First-principles data

At the TASK level, interstitial H near the a-SiO$_{2}$/a-InGaZnO$_{4}$ interface (depth of 4.0 Å in amorphous InGaZnO$_{4}$ from interface 2, 1 O neighbor(s) in charge state +1, 1 Ga neighbor(s) in charge state -1) (remark: one site in one model; one charge is only metastable; its depth differs with its charge; the same calculation in HSE06 missed its lab check) shows a (+1/0) charge transition level above the VBM of amorphous InGaZnO$_{4}$ of 5.15 eV.